Calculations on Ag5AuTe4 [C2/m] with r2SCAN+rVV10 yield a DOS at the Fermi level of 0.31 per eV per atom.
With DFT (r2SCAN), we obtain for tetragonal HIrLaSi [P4/nmm] an interband contribution to ε_2 at 0.5 eV of 23, an interband contribution to ε_2 at 0.75 eV of 5.1, an interband contribution to ε_2 at 1 eV of 6.2, an interband contribution to ε_2 at 1.25 eV of 8.7, an interband contribution to ε_2 at 1.5 eV of 12 and an interband contribution to ε_2 at 2 eV of 13.
With hybrid DFT (HSE06), we obtain for cubic Br6Cs2PuSc [Fm-3m] a calculated band gap E_g of 0.97 eV.
With DFT (r2SCAN), we obtain for tetragonal AlTiZn2 [P4/mmm] a formation energy from the elements of -0.36 eV per atom.